C (Fd-3m), B substituting for C, 1 in 32 / r²SCAN (remark: doubtful) / total spin moment per cell 0.338 Bohr magnetons / largest on-site spin moment 0.027 Bohr magnetons
SiSSe, I atom occupying a Se lattice site (I(Se)) in a sheet, 1 out of 12 / PBE (remark: doubtful) / total spin moment per cell 0.328 Bohr magnetons / largest on-site spin moment 0.010 Bohr magnetons
gallium aluminum phosphide (Ga2AlP3) (#156), neutral Cu in an interstitial position (Cu(i)), 24-site supercell / PBE+U (remark: doubtful) / total spin moment per cell 0.081 Bohr magnetons / largest on-site spin moment 0.009 Bohr magnetons
VSn4S5Se5 (#8), Cl atom occupying a S lattice site (Cl(S)) (site 5 of 5), 10% Cl substitution / r²SCAN / total spin moment per cell 3 Bohr magnetons / largest on-site spin moment 1.710 Bohr magnetons
ordered Mg0.75Zn0.25O (#166), neutral Mg monovacancy (V(Mg)) (site 1 of 2), 32-site supercell / WC (remark: doubtful: the moment doesn't fit the electron count, so bands are partly filled on this k-mesh) / total spin moment per cell 1.26 Bohr magnetons / largest on-site spin moment 0.277 Bohr magnetons
ordered NiHf0.5Ti0.5O3 (#146), Au atom occupying a Ni lattice site (Au(Ni)) (site 1 of 2), 1 out of 8 / BLYP / total spin moment per cell 13 Bohr magnetons / largest on-site spin moment 1.546 Bohr magnetons
cesium niobium oxide (Cs3NbO8) (#121), neutral Cs monovacancy (V(Cs)) (12-fold site), 48-site supercell / r²SCAN / total spin moment per cell 1 Bohr magnetons / largest on-site spin moment 0.086 Bohr magnetons
ordered AlP0.5As0.5 (#6), S atom occupying a P lattice site (S(P)) (site 1 of 3), 16.7% S substitution / PBE (remark: doubtful) / total spin moment per cell 0.354 Bohr magnetons / largest on-site spin moment 0.013 Bohr magnetons
cubic Mo4GaS8, W atom occupying a Mo lattice site (W(Mo)), 1 out of 8 / PBE / total spin moment per cell 1.736 Bohr magnetons / largest on-site spin moment 0.166 Bohr magnetons
tantalum zinc sulfide (Ta2ZnS4) (#164), Ni atom occupying a Zn lattice site (Ni(Zn)), 1 out of 4 / vdW-DF / total spin moment per cell 0.727 Bohr magnetons / largest on-site spin moment 0.455 Bohr magnetons
Ga2AlN3 (P3m1), neutral Ga vacancy (site 4 of 4), 48-atom cell / PBEsol (remark: doubtful: the moment doesn't fit the electron count, so bands are partly filled on this k-mesh) / total spin moment per cell 1.562 Bohr magnetons / largest on-site spin moment 0.364 Bohr magnetons
Ba2Zr6BCl17 (#87), S atom occupying a Cl lattice site (S(Cl)) (site 4 of 4), 1 out of 17 / PBE (remark: doubtful) / total spin moment per cell 1 Bohr magnetons / largest on-site spin moment 0.155 Bohr magnetons
ordered MgSn0.5Si0.5N2 (#82), neutral Mg on the Si site (Mg(Si)), 32-site supercell / PW91 (remark: doubtful: a missing or small moment may come from starting with too little spin, or none) / total spin moment per cell 0.000 Bohr magnetons / largest on-site spin moment 0.000 Bohr magnetons
LuSH (P4/nmm), neutral H vacancy, 24-atom cell / WC (remark: doubtful: the moment doesn't fit the electron count, so bands are partly filled on this k-mesh) / total spin moment per cell 0.784 Bohr magnetons / largest on-site spin moment 0.131 Bohr magnetons
zirconium germanate (#119), Sc atom occupying a Zr lattice site (Sc(Zr)), 1 out of 5 / PBE / total spin moment per cell 1 Bohr magnetons / largest on-site spin moment 0.140 Bohr magnetons
hafnium diselenide, neutral Se monovacancy (V(Se)) in a sheet, 36-site supercell / LDA (remark: doubtful) / total spin moment per cell 0.071 Bohr magnetons
intermetallic ZrCo2 (#227), Ni atom occupying a Co lattice site (Ni(Co)), 1 out of 16 / PBEsol (remark: doubtful) / total spin moment per cell 1.956 Bohr magnetons
aluminum arsenide (#36), neutral As monovacancy (V(As)), -1% biaxial strain in the (10-10) plane, 32-atom supercell / PBEsol / total spin moment per cell 0.944 Bohr magnetons / largest on-site spin moment 0.058 Bohr magnetons
ordered Hf0.5Ti0.5S2 (#164), Sb atom occupying a Hf lattice site (Sb(Hf)), 25% Sb substitution / revTPSS (remark: doubtful: the moment doesn't fit the electron count, so bands are partly filled on this k-mesh) / total spin moment per cell 0.556 Bohr magnetons / largest on-site spin moment 0.091 Bohr magnetons
lithium chromium oxide (LiCr3O8) (#58), Be atom occupying a Li lattice site (Be(Li)), 1 out of 4 / r²SCAN (remark: not the ground state) / total spin moment per cell 13 Bohr magnetons / largest on-site spin moment 2.292 Bohr magnetons
magnesium hafnium nitride (Mg4HfN4) (#215), C atom occupying a N lattice site (C(N)), 1 out of 16 / LDA / total spin moment per cell 1 Bohr magnetons / largest on-site spin moment 0.192 Bohr magnetons
LiAuF6 (R-3), Ni substituting for Au, 1 in 4 / r2SCAN+rVV10 / total spin moment per cell 1 Bohr magnetons / largest on-site spin moment 0.417 Bohr magnetons
scandium gallium nitride (ScGa2N3) (#156), neutral Ga monovacancy (V(Ga)) (site 2 of 4), 48-site supercell / r²SCAN (remark: doubtful) / total spin moment per cell 3 Bohr magnetons
SiC2N4 (#224), Al atom occupying a C lattice site (Al(C)), 1 out of 8 / revPBE / total spin moment per cell 0.941 Bohr magnetons / largest on-site spin moment 0.180 Bohr magnetons
KBe2BO3F2 (#155), H atom occupying an O lattice site (H(O)), 1 out of 12 / TPSS / total spin moment per cell 1 Bohr magnetons / largest on-site spin moment 0.210 Bohr magnetons
KF (Fm-3m), neutral F vacancy, 32-atom cell / rVV10 / total spin moment per cell 0.985 Bohr magnetons / largest on-site spin moment 0.018 Bohr magnetons
cubic SrTiO3 (Pm-3m), neutral Sr vacancy, 35-atom cell / PBEsol (remark: doubtful) / total spin moment per cell 1.957 Bohr magnetons
B1 calcium sulfide, Bi atom occupying a S lattice site (Bi(S)), 6.25% Bi substitution / PBEsol / total spin moment per cell 1 Bohr magnetons / largest on-site spin moment 0.281 Bohr magnetons
barium titanium oxide (Ba3Ti2O7) (#42), H atom occupying an O lattice site (H(O)) (site 3 of 3), 1 out of 14 / PBEsol (remark: doubtful: the moment doesn't fit the electron count, so bands are partly filled on this k-mesh) / total spin moment per cell 0.622 Bohr magnetons / largest on-site spin moment 0.116 Bohr magnetons
ordered Ge0.75Si0.25 (#156), neutral Ge monovacancy (V(Ge)) (site 6 of 9), 48-site supercell / r²SCAN (remark: doubtful) / total spin moment per cell 0.223 Bohr magnetons / largest on-site spin moment 0.065 Bohr magnetons
K2GeAs2 (#15), Sn atom occupying an As lattice site (Sn(As)), 1 out of 12 / PBE / total spin moment per cell 1 Bohr magnetons / largest on-site spin moment 0.162 Bohr magnetons
ordered Ga0.25Al0.75As0.5Sb0.25P0.25 (#6), neutral Al monovacancy (V(Al)) (next to 3 As and 1 Sb), 32-site supercell / PBE0 (remark: doubtful) / total spin moment per cell 1 Bohr magnetons